First-principles data

| Formula | Symmetry | System | Functional | Specific surface energy [J/m2] |
|---|---|---|---|---|
| orthorhombic SnSiO<sub>4</sub> | Cmmm, no. 65 | (010) facet, film thickness 6.4 Å | MACE-MPA-0 (machine-learned potential) | 0.9 |